Simulation summary

AM05 gives O substituting for N (next to 1 In and 3 Sc) in ScInN2 (Pmn21) (1 in 16) (remark: doubtful: it includes the strain energy of another functional's geometry) a substitutional energy of -2.16 eV.

PET-MAD-S 1.6 (machine-learned potential) predicts that a substitutional selenium impurity at the phosphorus site (Se_P) in WC-type MoP ((0001)-oriented, in-plane biaxial strain of +2%, 1 of 18 sites doped) has a substitutional energy of 1.33 eV.

PBEsol predicts that a substitutional fluorine impurity at the oxygen site (F_O) (next to 3 Mg and 1 Zn) in MgZn2O3 (P3m1) (1 of 12 replaced) has a substitutional energy of 0.33 eV.

PET-OMAD-S (machine-learned potential) gives a substitutional nitrogen impurity at the sulfur site (N_S) (site 4 of 4) in TaW2MoS8 (P-6m2) (1 of 24 replaced) (remark: doubtful: it includes the strain energy of another functional's geometry) a substitutional energy of 0.90 eV.

SevenNet-0 (machine-learned potential) gives a substitutional strontium impurity at the barium site (Sr_Ba) in cubic BaSnO3 (1 of 7 replaced) a substitutional energy of 0.07 eV.

PBEsol gives a substitutional lead impurity at the bismuth site (Pb_Bi) in K2AgBiSb2 (P-4m2) (1 of 4 replaced) a substitutional energy of -0.03 eV.

LAK gives a substitutional carbon impurity at the phosphorus site (C_P) (next to 1 Al and 3 B) in Al3B2P5 (Cm) (1 of 15 replaced) (remark: doubtful: it includes the strain energy of another functional's geometry) a substitutional energy of 3.58 eV.

SCAN predicts that Pb substituting for Mg in MgGa3 (P63/mmc) (1 in 6) (remark: doubtful: it includes the strain energy of another functional's geometry) has a substitutional energy of 1.44 eV.

LDA gives a substitutional silicon impurity at the aluminum site (Si_Al) in Ti4InAlC2 (P-6m2) (1 of 4 replaced) a substitutional energy of -0.55 eV.

PET-OMat-S (machine-learned potential) predicts that a substitutional lithium impurity at the copper site (Li_Cu) in CuSnO2 (P4mm) (1 of 8 replaced) (remark: doubtful: it includes the strain energy of another functional's geometry) has a substitutional energy of -2.16 eV.

MACE-MPA-0 (machine-learned potential) predicts that a substitutional iron dopant (Fe_Co) in alpha-Co (P63/mmc) (1 of 36 replaced) has a substitutional energy of 0.10 eV.

PBE predicts that a substitutional copper impurity at the platinum site (Cu_Pt) (site 2 of 3) in Pt3NiAl6 (P3m1) (1 of 9 replaced) (remark: doubtful: it includes the strain energy of another functional's geometry) has a substitutional energy of 1.85 eV.

r²SCAN predicts that Bi substituting for Se in ZrHfS3Se (P3m1) (1 in 4) (remark: doubtful: it includes the strain energy of another functional's geometry) has a substitutional energy of 2.81 eV.

MACE-MPA-0 (machine-learned potential) predicts that a substitutional sulfur impurity at the bromine site (S_Br) in rocksalt AgBr (Fm-3m) (1 of 16 replaced) has a substitutional energy of 0.96 eV.

r2SCAN+D4 predicts that a substitutional rubidium impurity at the barium site (Rb_Ba) in BaAgBi (P63/mmc) (1 of 8 replaced) has a substitutional energy of 1.76 eV.

SevenNet-l3i5 (machine-learned potential) gives a substitutional gallium impurity at the tin site (Ga_Sn) in alpha-SnO (P4/nmm) (1 of 16 replaced) (remark: doubtful: it includes the strain energy of another functional's geometry) a substitutional energy of 0.54 eV.

vdW-DF2 gives a substitutional sulfur impurity at the fluorine site (S_F) in rocksalt LiF (1 of 27 replaced) a substitutional energy of 7.46 eV.

PET-MAD-S 1.6 (machine-learned potential) gives a substitutional lanthanum impurity at the yttrium site (La_Y) (10-fold site) in Y5Ir3 (P4/ncc) (1 of 20 replaced) a substitutional energy of 0.38 eV.

SevenNet-0+D3(BJ) (machine-learned potential) gives a substitutional tellurium impurity at the selenium site (Te_Se) (site 3 of 3) in W2SSe3 (P-6m2) (1 of 18 replaced) a substitutional energy of 0.86 eV.

rev-vdW-DF2 predicts that a substitutional chlorine impurity at the sulfur site (Cl_S) in 3R-Nb2CS2 (1 of 14 replaced) has a substitutional energy of -0.46 eV.

PBEsol gives Ge substituting for In (next to 2 As and 2 Sb) in In2Ga3AlSbAs5 (Cm) (1 in 6) (remark: doubtful) a substitutional energy of 0.43 eV.

PBE gives a substitutional cadmium impurity at the tin site (Cd_Sn) in La3Sn (Pm-3m) (1 of 8 replaced) a substitutional energy of 1.26 eV.

LAK gives P substituting for Si (site 1 of 10) in GeSi5 (Cm) (1 in 30) (remark: doubtful: it includes the strain energy of another functional's geometry) a substitutional energy of 0.40 eV.

r²SCAN gives a substitutional zirconium impurity at the tantalum site (Zr_Ta) in L12 TaCo3 (1 of 8 replaced) a substitutional energy of 0.44 eV.